Within harmonic transition-state theory on r²SCAN+rVV10//rev-vdW-DF2, N2H4(ads) → NH2NH(ads) + H(ads) on Mo(110) at a (CH3)3CN precoverage of 1.7 nm⁻² (1.75 nm² cell) (remark: the same calculation in rev-vdW-DF2 missed its lab check on clean surfaces' barriers; any barrier to entering the layer is left out) is found to have a log10 of the reaction probability per collision from the gas (300 °C, if the layer doesn't block it) of 0.0. the reaction Ru(chd)(CO)3* → Ru(CO)3* + chd* on Ru(0001) precovered with 5.0 O per nm² (1.59 nm² cell, chd: 1,3-cyclohexadiene) was studied in harmonic transition-state theory on rev-vdW-DF2 (remark: this method missed its lab check on clean surfaces' barriers; the path may rise further; any barrier to entering the layer is left out; only an estimate, as no saddle converged; may be too fast, as any rise to the separated fragments isn't counted), where its log10 of the reaction probability per collision from the gas (300 °C, if the layer doesn't block it) equals -5.2.